Computed values

| formula | system | theory | remark | oxygen-17 quadrupolar coupling C_Q [MHz] |
|---|---|---|---|---|
| low-density a-InGaZnO4 model with ρ = 4.75 g·cm⁻³ | O atom (bonded to 1 In and 3 Zn; 2.96 Å from the defect) at interstitial H (charge -1; as H on metal; nearest metals Zn at 1.7 Å, In at 1.8 Å, Zn at 2.9 Å, In at 3.2 Å and Ga at 3.3 Å) | HSE06 on r2SCAN geometries | such values missed their lab check; a learned potential made the glass; usually not the lowest form at this charge | -2.90 |